First-principles data

SrZnOS in P63mc / DFT-r2SCAN / largest longitudinal piezoelectric stress constant: 0.44 C/m2 / longitudinal piezoelectric d constant maximised over direction: 8.2 pC/N / max. shear d coefficient: 12.7 pC/N / absolute value of the hydrostatic piezoelectric charge coefficient: 1.1 pC/N / largest longitudinal piezoelectric voltage constant: 94.4 mV m/N / (k_t²)_max: 1.8 %
Ba2Lu2O5 in P4/mmm, holes / r2SCAN with spin–orbit coupling / Seebeck coefficient at 600 K and a carrier concentration of 1e+18 cm⁻³: 771 μV/K / Seebeck coefficient at 600 K and a carrier concentration of 1e+19 cm⁻³: 573 μV/K / Seebeck coefficient at 600 K and a carrier concentration of 1e+20 cm⁻³: 376 μV/K / Seebeck coefficient at 600 K and a carrier concentration of 1e+21 cm⁻³: 190 μV/K